HSE06 on r2SCAN geometries run on non-crystalline InGaZnO4 formed by cooling at 270 kelvin per picosecond, In atom (neighbours O at 2.06, 2.07, 2.09 and 2.09 Å; nearest metal In at 3.40 Å; 3.56 Å from the defect) at an O vacancy holding one H (charge 0; as H on metal; the missing O was bonded to 2 In, 1 Ga and 1 Zn; nearest metals In at 2.1 Å, Zn at 2.2 Å, In at 2.3 Å, Ga at 3.2 Å and Ga at 3.4 Å) (remark: a learned potential made the glass; it may ionize in a larger cell; this form is never the stable one in HSE06) finished: spin-up minus spin-down s-electron count in the atomic PAW sphere = 0.003 electrons, p-orbital spin population in the atom's PAW sphere = 0.000 electrons, d-orbital spin population in the atom's PAW sphere = 0.000 electrons